First-principles data

r²SCAN+D3(BJ)-ATM run on CF₂Ti₂, V_Ti⁰ center in a sheet, 45-atom simulation cell, with respect to the elemental phases (remark: doubtful) finished: formation enthalpy = 3.42 eV
HSE06 run on monoclinic Au₄In₂Sb in P2₁/m, V_Au⁰ center (10-fold site), 28-atom simulation cell, with respect to the elemental phases (remark: doubtful: it includes the strain energy of another functional's geometry) finished: formation enthalpy = 0.54 eV
rVV10 run on trigonal Mo₃S₇TaTe in P3m1, V_Mo⁰ center (site 1 of 3), 36-atom simulation cell, with respect to the elemental phases finished: formation enthalpy = 3.33 eV
HSE06 run on trigonal Mo₃NbSe₆Te₂ in P3m1, V_Se⁰ center (site 3 of 6), 36-atom simulation cell, with respect to the elemental phases (remark: doubtful: it includes the strain energy of another functional's geometry) finished: formation enthalpy = 3.21 eV